Calculated properties

According to HSE06, LuKO2 (R-3m) has an energy of formation of -2.60 eV/atom.
According to PBEsol+U, La2Cr2O3S2 (I4/mmm) (remark: not the ground state) has a net moment of 0.89 μB/atom.
At the TM level, SrBi2ZrO6 (R3) shows a mean electron mass of 0.84 m_e.
At the LDA level, Sr4SSe3 (P4/mmm) shows a hole mass (harmonic mean over directions) of 0.413 m_e, a shear modulus (Hill average) of 32.52 GPa, a Young's modulus (Hill average) of 80.72 GPa, an elastic constant C11 of 92.90 GPa and an elastic constant C12 of 46.53 GPa.
According to MACE-MPA-0 (machine-learned potential), Sc4As3S (No. 65) (remark: without LO-TO splitting) has a top optical phonon of 262 cm-1.
According to HSE06, K2LiIrH6 (potassium lithium iridium hydride) (No. 164) has a lowest optical phonon at the zone centre (negative if imaginary) of 79.20 cm⁻¹.
According to PBEsol+DMFT, MoSiGe (P3212) has a calculated band gap of 0.00 eV.
According to r2SCAN, MoCu2Al intermetallic (No. 194) has a density of 7.561 g/cm³, a mean distance to the nearest neighbour of 2.479 Å, a lattice constant a of 4.054 Å, a lattice constant c of 7.717 Å and a mean distance from the Mo site to its 8 nearest neighbours of 2.638 Å.